DFT results

- Li2BeSnSe4 (I-4), at 1.5 GPa: GGA-PBEsol (remark: doubtful) CBM effective mass 0.29 m_e
- C8H8Fe2N8O4S2 (P-1): HSE06+D3(BJ) (remark: doubtful: a label or description may not fit the structure that was computed) min. optical phonon freq. at Γ (imag. as negative) 24.68 cm^-1
- Sc₂CrPd₉ (P4/mmm): WC calculated band-gap energy 0.00 eV
- FePd₄Ni₄ (I4/mmm): GGA-PBEsol V/N 12.5 Å³/atom